Calculated properties

| crystal | system | method | remark | shortest bond from adsorbate I to surface Co [Å] | largest Δd(I-H) on adsorption [Å] |
|---|---|---|---|---|---|
| HI adsorbed on bare Co(0001) | coverage 1.19 per nm², intact | r²SCAN+rVV10 | at best metastable, as a reacted form is lower in r2SCAN+rVV10 | 2.66 | 0.059 |